Q: What does B3LYP-D4/C-PCM with 12 explicit outer waters give for [Zn(C2H4N4)(H2O)5]²⁺(aq) (octahedral, singlet, ligand bound by 1 ring N, protonated at ring N; ligand, in any protonation state: 3-amino-1,2,4-triazole)?
A: The mean length of the bonds between Zn and the ligand's endocyclic N is 2.089 angstrom, the mean Zn–O(water) bond distance is 2.162 angstrom, the number of H-bonds donated by the solute to the outer waters is 10 and the number of hydrogen bonds accepted from outer-sphere water molecules is 1.

Q: What does r2SCAN+rVV10 give for the reaction Si-N + H2O → Si-OH + H-N of one molecule with one Si-N bond in a-Si2N2O (molecular precursor state for attack at Si bonded to 4 N, leaving N bonded to 3 Si at 89° and 156° to the target bond, a single 1.88 Å bond selected for low TS energy) (remark: a learned potential made the glass)?
A: The Bader charge on Si at the site of attack is 3.10 e, the Bader charge q(N) of the leaving atom is -2.26 e, the net atomic charge of the molecule's O from Bader analysis is -1.45 e and the Bader charge on the transferred H atom is 0.68 e.

Q: What does CCSD(T)//ωB97X-D3(BJ) give for the gas-phase ion-pair formation e⁻ + pyridine → C5H4N⁺ (SMILES [c]1ccncc1) + H⁻ + e⁻ (remark: not checked against measurements)?
A: The minimum energy thermochemically required for the reaction at 0 K is 12.50 eV.

Q: What does r2SCAN + SOC give for YRh2B2C (space group I4/mmm) (r2SCAN structure)?
A: The G/A (ballistic) across (001) is 0.503 ×10¹⁵ S/m², the G/A (ballistic) across (100) is 0.549 ×10¹⁵ S/m², the G/A (ballistic) across (110) is 0.573 ×10¹⁵ S/m², the G/A (ballistic) across (101) is 0.539 ×10¹⁵ S/m² and the G/A (ballistic) across (111) is 0.563 ×10¹⁵ S/m².

Task: estimate the r2SCAN on r2SCAN+rVV10 geometries result for 180° domain wall on (010) in ferroelectric orthorhombic Pca2_1 HfO2 with N substituted for O at the wall (with the tetragonal pattern kept and the polar layers in register, at -1% biaxial strain across the polar axis, charge -1, defect at (0.25, 0.75, 0.25) of the non-polar parent's cell, 3-fold O site, one defect per 53 Å² of wall, wall moving with oxygen staying in its cation tetrahedron) (remark: not checked against measurements; the wall slides freely from some places; uncorrected for its images' field, which can attract the wall).
Answer: overall DW propagation barrier across the defect site (easier direction) 0.444 eV and largest overall uphill energy for the domain wall to get past the defect, harder of the two directions 0.445 eV

Task: estimate the r2SCAN+rVV10 result for a reorganized form of the bare monoclinic HfO2 (001) facet after removal of 0.9 O/nm² and addition of 2 Br in place of each (1.05 nm² supercell).
Answer: mean Bader charge per added bromine atom bonded to 2 Hf -0.67 e and mean Br-Hf bond length for added bromine bonded to 2 Hf 2.756 angstrom

Task: estimate the PBEsol on HSE06 geometries result for a substitutional Co atom (Co_Si) in Si (charge -2, spin 3/2, about Td symmetry, nucleus: Si with 4 Si at 2.35 to 2.36 Å, 7.71 Å from the atom with the most spin, mean of 12 alike) (remark: sensitive to the k-mesh).
Answer: net unpaired spin inside the atomic Voronoi polyhedron 0.013 electrons

Q: What does r2SCAN meta-GGA give for a Zn atom (bonded to 5 O; to 4 O without the defect; 3.47 Å from the defect) at an O vacancy holding one H (charge -1; as H on metal; the missing O was bonded to 2 In and 2 Zn; nearest metals Zn at 1.9 Å, In at 2.0 Å, In at 2.5 Å, Zn at 2.8 Å and In at 3.5 Å) in InGaZnO4 (amorphous, quench rate = 270 K/ps) (remark: not checked against measurements; a learned potential made the glass; metals trap two of the electrons, and in HSE06 such forms are almost never as stable as charge +1; includes a lasting rearrangement of the glass; without the cell's charged background, about 0.2 eV higher per unit of positive charge; with the core hole its sign may differ)?
A: The Zn 1s binding energy shift in the initial-state approximation, relative to the Zn mean in the pristine film is -0.14 eV and the initial-state Zn 1s core-level binding energy shift relative to the same atom in the defect-free structure is -0.43 eV.

Q: What does r2SCAN-D4//ωB97X-D3(BJ) give for the gas-phase dissociative ionization e⁻ + SnCl2(OEt) → SnCl2⁺ + OEt + 2 e⁻ (remark: not checked against measurements; a structure keeps a stray imaginary mode)?
A: The minimum energy thermochemically required for the reaction at 0 K is 11.15 eV.

Task: estimate the HSE06 hybrid DFT result for an O vacancy near the interface of amorphous HfO2 on amorphous Al2O3 (1.9 Å into the amorphous Al2O3 from interface 2, at a site bonded to 3 Al + 1 Hf) (remark: one site in one model).
Answer: net spin magnetic moment in charge state +2 0.00 Bohr magnetons and closest Al···Hf approach across the vacancy at charge state +2 3.15 angstrom

Task: estimate the transition-state theory on HSE06-D3(BJ)//r2SCAN+rVV10 result for the reaction [C2H5O]* + MoO2Cl2 → Cl* + [C2H5O]MoO2Cl at a full inhibitor layer of ethanol (bound by EtOH + OH* → C2H5O* + H2O; 4.1 per nm²), less one molecule per cell, on a-TiO2 slab with 4.1 surface OH per nm² (at a gas pressure of 10 Pa, in a 1.46 nm² simulation cell) (remark: not checked against measurements; no saddle was found; one patch of a glass that a learned potential made; the products lie above the transition state; with estimated vibrations).
Answer: log10 of the reaction probability at 400 °C 0.0

Task: estimate the LAK with a full core hole on r2SCAN geometries result for the mean spectrum of 32 random O atoms in amorphous In-Ga-Zn oxide (In:Ga:Zn = 10:1:1) (defect-free, 1 eV broadening, energy scale calibrated to ZnO's measured peak) (remark: not checked against measurements; a learned potential made the glass).
Answer: absolute height of the 1st of 2 peaks in the oxygen K-edge absorption spectrum 0.87 Mb and O K-edge XANES peak height (absolute cross section, 2nd of 2 peaks) 0.67 Mb

Task: estimate the r2SCAN with HSE06 band edges + a hydrogenic model with r2SCAN's band mass result for B incorporated on the N sublattice (B_N) in InN (at chemical potentials of -2.55 eV (B) and -0.2 eV (N) with respect to the elemental reference phases) (remark: an unsure finite-size correction; not checked against measurements).
Answer: formation energy E_f of the defect with charge +1 for a Fermi level at the top of the valence band 3.53 eV and formation energy E_f of the defect with charge 0 for a Fermi level at the top of the valence band 4.21 eV

Task: estimate the HSE06-D3(BJ)//r2SCAN+rVV10 with a ωB97M-V cluster correction result for the reaction SiH2Cl* + H* → SiH2* + HCl(g) (elimination from an adsorbed fragment; the group's Cl leaves with the other site's H, and its Si atom bonds to that site) at two neighbouring top atoms (C-SiH2Cl and C-H) on otherwise hydrogen-covered (000-1) face of 4H-SiC (cell area 0.98 nm²) (remark: not checked against measurements).
Answer: reaction energy ΔE with the products at infinite separation 2.93 eV, reaction energy (to the adsorbed products, before desorption) 2.64 eV and desorption energy of the gas-phase product 0.29 eV

Task: estimate the HISS result for Fe incorporated on the In sublattice (Fe_In) in InP (net magnetization 5 μB (q = 0), 4 μB (q = -1)) (remark: this level is far from its measurements; such values missed their lab check).
Answer: structural relaxation energy of the q = 0 state from the atomic positions of the q = -1 state 0.15 eV, Huang–Rhys factor S for relaxation in charge state 0 from the geometry of charge state -1 5.8, energy of the effective phonon mode at charge 0, 1D configuration coordinate for the 0/-1 transition 23 meV, structural relaxation energy of the q = -1 state from the atomic positions of the q = 0 state 0.15 eV, Huang–Rhys factor S for relaxation in charge state -1 from the geometry of charge state 0 5.8 and energy of the effective phonon mode at charge -1, 1D configuration coordinate for the 0/-1 transition 23 meV

Task: estimate the r2SCAN+rVV10//rev-vdW-DF2 result for the CH(CH2CH3)CH2CH2CH2CH2 ring adsorbed on Ir(111) (remark: the same calculation in rev-vdW-DF2 missed its lab check).
Answer: energy of adsorption (negative = exothermic) -1.11 eV and formation energy with CH4(g) and H2(g) as reference states 4.16 eV